First-principles data

We ran ωB97M-V/SMD//B3LYP-D4 with no outer waters on Al(H3SiO4)(H2O)5²⁺ (aq) (octahedral, singlet, ligand bound by 1 O, protonated at O ×3; ligand, in any protonation state: silicate) and found that its Wiberg bond index (WBI) for Al–O(ligand) is 0.53, its lowest Al–O(H2O) WBI is 0.35 and its highest WBI among the Al–H2O bonds is 0.36.